Simulation summary

## Lu2BiO2 (I4/mmm)
DFT-r2SCAN results
distance between the nearest lutetium and oxygen atoms: 2.18 Å
distance between the nearest lutetium and bismuth atoms: 3.49 Å

## CuTa2(P2O7)3 (P21/c)
DFT-r2SCAN results
distance between the nearest phosphorus and oxygen atoms: 1.46 Å
distance between the nearest copper and oxygen atoms: 1.95 Å
distance between the nearest tantalum and oxygen atoms: 1.95 Å